Simulation summary

Q: What does DFT-r2SCAN give for a Zn atom (bonded to 4 O; 2.94 Å from the defect) at interstitial H (charge -1; as a hydroxyl; nearest metals Zn at 2.3 Å, Zn at 2.7 Å, Zn at 2.7 Å, Ga at 2.8 Å and In at 2.8 Å) in amorphous InGaZnO_x (In/Ga/Zn molar ratio 1/1/4) (remark: not checked against measurements; a learned potential made the glass; metals trap two of the electrons, and in HSE06 such forms are almost never as stable as charge +1; includes a lasting rearrangement of the glass; without the cell's charged background, about 0.2 eV higher per unit of positive charge; with the core hole its sign may differ)?
A: The initial-state chemical shift of the Zn 1s binding energy from its mean in the defect-free film is -0.09 eV and the Zn 1s BE shift (initial state only, same atom, defective minus pristine) is -0.06 eV.

Q: What does optB88-vdW//rev-vdW-DF2 give for CH3CHCHC(CH3)O adsorbed on Al/Cu-terminated θ-CuAl2(101) (remark: the same calculation in rev-vdW-DF2 missed its lab check on binding energies)?
A: The harmonic Gibbs free energy of adsorption at 10 Pa and 200 °C is -0.41 eV, the harmonic Gibbs free energy of adsorption at 10 Pa and 300 °C is -0.12 eV and the harmonic Gibbs free energy of adsorption at 10 Pa and 400 °C is 0.17 eV.

Task: estimate the DLPNO-CCSD(T)/CBS//B3LYP-D4 plus ωB97M-V/SMD solvation result for the aqueous cleavage of the Si-O bond of Si(OSiH3)(OH)2-OH (a cluster model of SiO2) by water (3 further explicit waters, in pure water, an alternative to the lowest path found, associative path) (remark: this method missed its lab check).
Answer: effective activation Gibbs energy at 25 °C (maximum rise above the lowest preceding minimum, reactants included) 96.2 kJ/mol

Q: What does rev-vdW-DF2 give for substitutional Sb on the Ta site 3.3 Å below the N-terminated ε-TaN(101̄1) surface (remark: this method missed its lab check on pure metals)?
A: The E_subst for Sb replacing Ta, with μ(Sb) = E(SbH₃, gas) − (3/2)E(H₂, gas) and μ(Ta) = E(solid Ta) per atom is 3.30 eV.

Q: What does PBE0-D3(BJ) on r2SCAN+rVV10 geometries give for the reaction La-O + NH3 → La-NH2 + H-O of one molecule with one La-O bond in amorphous phase of La₂Hf₂O₇ (at a representative 2.55 Å La–O bond, with the attacked La coordinated by 8 O, and the leaving O by 1 Hf and 3 La at 101°, 111° and 115° to that bond) (remark: the same calculation in r2SCAN+rVV10 missed its lab check on reaction energies; a learned potential made the glass; other bonds change too; the search is unsure in glasses with a metal; the attacked bond doesn't fully break; includes a lasting rearrangement of the glass)?
A: The reaction energy ΔE referenced to the isolated molecule and the bare glass, negative if favorable is 1.05 eV.

Task: estimate the RPBE on r2SCAN geometries result for Zr on Ta's site in Ta4N5 in I4/m (rich limits set by the pure elements or spontaneous vacancies, ignoring other compounds) (remark: not checked against measurements).
Answer: dissolution energy of Zr from bulk Zr (Ta-rich) -1.20 eV and dissolution energy of Zr from bulk Zr (N-rich) -2.97 eV

Q: What does DD-RSH-CAM give for an interstitial oxygen atom in Al₈SbAs₇ in F4̄3m, no. 216 (ordered phase of the alloy) (remark: a lower state may be missing; may be too deep; this method missed its lab check)?
A: The double acceptor level (−/2−) above E_v is 0.84 eV and the double acceptor level (−/2−) below E_c is 0.94 eV.

Task: estimate the DFT-HSE06 result for interstitial O near the Si(001)/Si₄O₅N₂ interface (0.5 Å into the amorphous Si4O5N2 from interface 1, bonded to 2 Si at charge 0, Fermi level at the VBM of Si, against O2 molecules) (remark: one site in one model; the defect moves or rebonds away from this site; not checked against measurements).
Answer: formation energy for a defect charge of 0 -4.55 eV

Task: estimate the LC-ωPBE-D3(BJ)/SMD//B3LYP-D4 result for the aqueous cleavage of the Si-O bond of Si(C(CH3)3)(OH)2-OSiH3 (a cluster model of a low-k film or a silane's monolayer) by acid hydrolysis with H3O⁺ (3 extra explicit H2O, [etchant] = 1 M, associative pathway) (remark: this method missed its lab check; in ωB97M-V/SMD it lies below a neighboring minimum, so is no barrier from that side; probably too high, as the hydronium must stay beside the bond).
Answer: free energy of the second transition state (Si–O bond breaking) relative to the isolated reactants at 25 °C 100.4 kJ/mol

Task: estimate the DFT-r2SCAN result for a boron dopant on a gallium site paired with a nitrogen interstitial in gallium mononitride (charge +1, Cs symmetry, local vibrational mode: the 8th highest of 8, in a phonon gap) (remark: its lab check passed, but had no case like this).
Answer: vibrational frequency in the harmonic approximation 389 cm⁻¹, harmonic vibrational frequency with the defect's ¹⁴N replaced by ¹⁵N 385 cm⁻¹, ω_harm (defect B: ¹¹B → ¹⁰B) 390 cm⁻¹ and harmonic LVM frequency (¹⁵N instead of ¹⁴N on one atom 1.27 Å away from the defect nitrogen) 386 cm⁻¹

Task: estimate the DFT (LDA) result for (La, Sc) co-substituted perovskite BaTiO₃ (4 La on Ba sites and 4 Sc on Ti sites per 8 formula units) (one quasi-random realization, no residual stress) (remark: not checked against measurements).
Answer: excess energy over a mechanical mixture of 0.5 perovskite BaTiO₃ and 0.5 perovskite LaScO₃ 66.6 meV per formula unit

Task: estimate the HSE06+D3(BJ)//r2SCAN+rVV10 result for an adsorbed platinum cluster of 2 atoms on single-layer MoTe₂ (no reaction with the surface) (remark: the same calculation in r2SCAN+rVV10 missed its lab check).
Answer: energy of the heaped or upright form relative to the flat-lying form 1.46 eV

Task: estimate the DFT-r2SCAN result for La on Hf's site next to N on O's site in HfZrO4 in Pc (an ordered alloy, in its lowest form at each charge) (remark: not checked against measurements).
Answer: transition level (2+/0) above E_v 1.10 eV, linear pressure coefficient of ε(+2/0) − E_VBM -9 meV/GPa and pressure coefficient of the energy separation from the (+2/0) level up to the CBM 22 meV/GPa

Task: estimate the DFT-HSE06 result for O_i point defect near the interface of a-HfO₂ on a-InGaZn₄O₇ (in a-InGaZn₄O₇, 0.1 Å from interface 2, bonded to 2 O when q = +2 and to 1 Ga + 1 Hf + 1 Zn when q = -2) (remark: one site in one model).
Answer: total spin moment in charge state -2 0.00 μ_B, shortest bond length of the O atom, to Ga, charge state -2 1.858 Å and IAO partial charge on O (charge state -2) -0.99 e

Q: What does r2SCAN+rVV10 give for the band of the Mo-Cl stretch of Cl bonded to Ir and Mo (one mode per cell) at the reacting site after the step MoO2Cl2 → MoOCl2* + O* on Ir(111) (clean) (1.0 nm² per periodic cell) (remark: such values missed their lab check in r2SCAN+rVV10; the product may have lower forms)?
A: The vibrational frequency in the harmonic approximation is 349 cm⁻¹.

Q: What does ωB97M-V/SMD//B3LYP-D4 give for the wet chemical oxidation of the Si-Si bond in silicon (cluster model SiH(SiH₃)₂-SiH₃) by aqueous HO₂⁻ (multistep oxidation in 1 M etchant with 6 extra explicit solvent waters) (remark: this method missed its lab check)?
A: The effective activation Gibbs energy at 25 °C (maximum rise above the lowest preceding minimum, reactants included) is 60.9 kJ/mol, the log10 of the Eyring rate constant per bond (s⁻¹) at 25 °C and 1 M etchant is 2.1 and the base-10 logarithm of the second-order rate constant per bond in L/(mol·s) from the Eyring equation at 25 °C and infinite dilution is 2.1.

Task: estimate the DFT-r2SCAN result for Ti substituting for W at the coincidence interface of tetragonal WSi2(110) with N-terminated TiN(111) (one solute atom per 0.71 nm², matched at 4:9 surface cells, rotated by 0.2°, TiN strained by 1.2% and 0.4%) (remark: not checked against measurements; an idealized interface, with no sites tried inside the TiN; the fracture surfaces are metastable).
Answer: bulk-to-surface segregation energy (substitutional in WSi₂ to the TiN fracture face, negative when the surface is preferred) -3.89 eV

Q: What does LAK on r2SCAN geometries give for an O atom (bonded to 1 In and 2 Ga; 3.01 Å from the defect) at an O vacancy holding two H (charge +2; as one H on metal and a hydroxyl; the missing O was bonded to 1 In, 1 Ga and 1 Zn; nearest metals Zn at 1.9 Å, Ga at 2.1 Å, In at 2.9 Å, Ga at 3.3 Å and Ga at 3.3 Å) in amorphous In-Ga-Zn oxide (In:Ga:Zn = 1:2:1) (remark: such values missed their lab check; a learned potential made the glass)?
A: The ¹⁷O QCC (C_Q) is 5.78 MHz.

Q: What does LC-ωPBE-D3(BJ)/SMD//B3LYP-D4 give for rupture of the silicon–oxygen bond of the low-k organosilicate model compound Si(CH₃)₂(OH)-OSi(OH)₃ by the F⁻ anion in an aqueous medium (3 extra explicit H2O, [etchant] = 1 M, associative pathway) (remark: this method missed its lab check; no saddle was found, so a constrained structure stands in for it; in ωB97M-V/SMD it lies below a neighboring minimum, so is no barrier from that side)?
A: The Gibbs free energy of the first transition state (Si-F bond formation) relative to the separated reactants at 25 °C is 63.3 kJ/mol.

Q: What does r2SCAN on HSE06 geometries give for Fe on Ga's site next to S on O's site in beta-Ga2O3 in C2/m (charge +2, spin 5/2, on the O site with 3 Ga at a mean 1.91 Å and the Ga site with 6 O at a mean 2.00 Å, about C1 symmetry, nucleus: O with 3 Ga at 1.89 to 2.07 Å and 1 Fe at 2.10 Å, 2.1 Å from the atom with the most spin) (remark: in a test radical the isotropic part was over 25% off the all-electron value)?
A: The isotropic ¹⁷O hyperfine constant A_iso is -10.6 MHz and the anisotropic part b of the ¹⁷O hyperfine interaction (A∥ = a_iso + 2b) is -2.34 MHz.

Task: estimate the PBE0-D3(BJ)//ωB97X-D3(BJ) result for the gas-phase ligand exchange Hf(N(CH3)2)3Cp + Si2H6 → HfH(N(CH3)2)2Cp + CH3N(CH3)SiH2SiH3 (remark: not checked against measurements; the saddle lies below the separated products).
Answer: H(TS) − H(separated reactants) at 298 K on the singlet (S = 0) surface 24.8 kJ/mol

Task: estimate the RPBE on r2SCAN geometries result for the recoil ejection of SiCl(OH) from the surface of rearranged form of amorphous SiO2 with OH, then modified (added HCl: 1.4 per nm²) (kick along the outward normal to the group SiCl(OH) as a whole, which has 2 Si-O bonds to the surface and whose Si lies 2.65 Å below the highest atom, 1.45 nm² cell at 0 K) (remark: not checked against measurements; a learned potential made the glass).
Answer: neutral SiCl(OH) removal energy at frozen geometry 9.83 eV

Q: What does DFT-PBEsol give for tungsten monocarbide in P6̄m2, no. 187 (WC-type, uniaxial tension along [0001], other stress components relaxed) (remark: the same calculation in r2SCAN missed its lab check; in r2SCAN an instability sets in before the peak)?
A: The ideal strength in tension (first peak of the true stress vs. strain curve) is 109.5 GPa.

Task: estimate the optB86b-vdW result for a bilayer of MoSiGeN4 (N-Si-N-Mo-N-Ge-N from the bottom) on MoSi2N4 in AbBcBbA CaAbAaC stacking (stacking sequence read from the bottom up, capital letters denote anions, lattice-matched by strain) (remark: not checked against measurements).
Answer: energy difference from the AbBcBbA BcCaCcB stacking 0.03 meV per unit cell, distance from the top atomic plane of the lower layer to the bottom atomic plane of the upper layer 2.983 Å, potential step (top vacuum minus bottom vacuum) -721.0 mV, interlayer shear phonon frequency with the layers treated as rigid 17.4 cm⁻¹ and interlayer breathing mode frequency in the rigid-layer approximation 31.5 cm⁻¹

Task: estimate the rev-vdW-DF2 result for the band of the wag of BH2 bonded to B and N (the lower in wavenumber of 2 such; 2 modes per cell) at the reacting site after the step N-H* + B2H6 → N-B2H5* + H2 on (0001) face of beta-Si₃N₄ carrying 6.0 NH₂ sites and 6.0 NH sites per nm² (1.5 nm² per periodic cell) (remark: not checked against measurements; the product may have lower forms).
Answer: IR intensity per cell from the dynamic dipole normal to the surface 2.2 km/mol

Q: What does DFT-HSE06 give for a Si vacancy near the interface of SiO2 on 4H-SiC(11-20) (2.3 Å into the 4H-SiC from interface 1, at a site bonded to 4 C) (remark: one site in one model; shallow levels aren't counted; the defect moves or rebonds away from this site; its rebonding leaves an atom further out short of a bond; a broken-symmetry spin state)?
A: The thermodynamically stable charge state with E_F at the 4H-SiC valence band maximum is 2 e and the stable charge state at the CBM of 4H-SiC is -3 e.

Q: What does RPBE//rev-vdW-DF2 give for the surface step Rh(acac)(CO)₂* → Rh(acac)(CO)* + CO* on Al-precovered Rh(211) (5.6 Al/nm²) (1.78 nm² cell, acac: acetylacetonate) (remark: the clean surface's value is doubtful; it binds differently on the clean surface)?
A: The transition-state energy relative to that on the clean surface, both referenced to the gas phase is -0.96 eV.

Task: estimate the harmonic transition-state theory on r2SCAN+rVV10//rev-vdW-DF2 result for the reaction Hf(CH3)2Cp2* → Hf(CH2)(CH3)Cp2* + H* on Si-terminated HfSi(210) (axes b < c < a) (remark: the same calculation in rev-vdW-DF2 missed its lab check on barriers).
Answer: log₁₀ of the forward rate constant k_f (s⁻¹) at 200 °C 3.1, log₁₀ of the forward rate constant k_f (s⁻¹) at 300 °C 4.8, log₁₀ of the forward rate constant k_f (s⁻¹) at 400 °C 6.0, log10(k_rev/s⁻¹) at 300 °C, per site at unit coverages 1.9 and base-10 logarithm of the reactive sticking coefficient at 300 °C -1.4

Task: estimate the TASK on r2SCAN+rVV10 geometries result for hexagonal 2H-WS₂ (P63/mmc) with W sites 4.17% occupied by Ru (7.7×10²⁰ dopants/cm³) (bulk, neutral dopants in a periodic supercell, pristine r2SCAN+rVV10 lattice constants, C2v site symmetry, SOC neglected) (remark: not checked against measurements; another form is close in energy, and other methods may prefer it).
Answer: doping-induced energy shift of the bottom level of the split CB edge manifold -0.460 eV, spectral weight of the lowest sublevel of the split CBM 8 %, shift of the second-lowest split CBM level upon doping -0.284 eV, spectral weight (split conduction band edge, 2nd-lowest level) 8 %, shift of the third-lowest component of the split CBM relative to the undoped CBM -0.027 eV and w_3 of the split conduction band minimum 39 %

Q: What does B3LYP-D4/C-PCM give for the first transition state in the aqueous cleavage of the Ga-O bond of GaCl2(H2O)-OGa(OH)2(H2O) (a cluster model of Ga2O3) by HCl (3 further explicit waters, etchant at 1 mol/L, its parts already together, a path on which the metal first binds the new group; at this point: Ga-Cl forms)?
A: The distance between the central Ga and the leaving O is 1.928 Å, the magnitude of the imaginary frequency ν‡ is 72 cm⁻¹, the forming Ga–Cl bond distance is 2.798 Å and the attack angle relative to the bond to the leaving group is 74 degrees.

Q: What does DFT-HSE06 give for Cd on In's site next to Se on P's site in zinc-blende InP in F-43m (in its lowest form at each charge)?
A: The algebraically smallest eigenvalue of P_ij, the elastic dipole tensor, in the 0 charge state (positive if the crystal expands) is 2.5 eV, the second-largest principal component of the elastic dipole tensor for charge state 0 (positive if the defect expands the lattice) is 3.1 eV and the maximum eigenvalue of the elastic dipole tensor P_ij for q = 0 (positive = expansive) is 3.1 eV.

Task: estimate the r2SCAN+rVV10 result for W on Mg's site in MgZnSe2 in P-4m2 (an ordered alloy) (remark: the spin is unsure).
Answer: N_unpaired (q = +3) 1 and N_unpaired (q = +2) 2